Calculated properties

* thermal Co ALD on Co(0001) with Co(iPr-amd)2 as the precursor and O3 as the co-reactant, doses: 10 Pa for 2 s then 100 Pa for 10 s, with 5 s purges, iPr-amd: N,N'-diisopropylacetamidinate: a mean-field microkinetic model on optB88-vdW//rev-vdW-DF2 (worse than guessing on published processes) (remark: this model missed its lab check; the growth of metal is probably false, as such processes give oxides; the precursor already loosens a ligand as it lands; the model has no sink for the precursor's carbon, so any that stays limits growth; no sign that the precursor is stable; saturation is unsure, as dense layers rebuild the surface) T_max of the ALD window (temperature scan from 50 to 400 °C) 400 °C
* thermal ALD of Ru on Ru(10-15) from Ru(dmpd)2, then O2, doses: 10 Pa for 2 s then 100 Pa for 10 s, with 5 s purges, dmpd: 2,4-dimethylpentadienyl: a mean-field microkinetic model on optB88-vdW//rev-vdW-DF2 (worse than guessing on published processes) (remark: this model missed its lab check; every site acts as a step edge in the model; the precursor already loosens a ligand as it lands; the model has no sink for the precursor's carbon, so any that stays limits growth; no sign that the precursor is stable; saturation is unsure, as dense layers rebuild the surface) T_max of the ALD window (temperature scan from 50 to 400 °C) 400 °C
* thermal ALD of Pt on Pt(111) from Pt(MeCp)(CH3)3, then O2, then CH3OH, doses: 10 Pa for 2 s then 100 Pa for 10 s then 100 Pa for 10 s, with 5 s purges: a mean-field microkinetic model on optB88-vdW//rev-vdW-DF2 (worse than guessing on published processes) (remark: this model missed its lab check; depends on steps whose barriers are unknown; the model has no sink for the precursor's carbon, so any that stays limits growth; no sign that the precursor is stable) T_max of the ALD window (temperature scan from 50 to 400 °C) 400 °C
* three-step thermal Rh ALD on Rh(211) with (ethylcyclopentadienyl)(1,5-cyclooctadiene)rhodium(I) first, O3 second and H2 last, doses: 10 Pa for 2 s then 100 Pa for 10 s then 100 Pa for 10 s, with 5 s purges, cod: 1,5-cyclooctadiene: a mean-field microkinetic model on rev-vdW-DF2 (worse than guessing on published processes) (remark: this model missed its lab check; every site acts as a step edge in the model; the precursor already loosens a ligand as it lands; the model has no sink for the precursor's carbon, so any that stays limits growth; no sign that the precursor is stable; saturation is unsure, as dense layers rebuild the surface; rests on which adsorbates are assumed to crowd each other; the precursor may go on decomposing, so the real window may end far lower; the film may be impure) T_max of the ALD window (temperature scan from 50 to 400 °C) 400 °C
* three-pulse ALD cycle of Ni(CH2CHCH2)Cp then HI then H2 depositing Ni thermally on Ni(111), doses: 10 Pa for 2 s then 100 Pa for 10 s then 100 Pa for 10 s, with 5 s purges: a mean-field microkinetic model on rev-vdW-DF2 (worse than guessing on published processes) (remark: this model missed its lab check; the model has no sink for the precursor's carbon, so any that stays limits growth; no sign that the precursor is stable; the precursor may go on decomposing, so the real window may end far lower; the film may be impure; by-products leave only because the model's crowding weakens their binding) T_max of the ALD window (temperature scan from 50 to 400 °C) 375 °C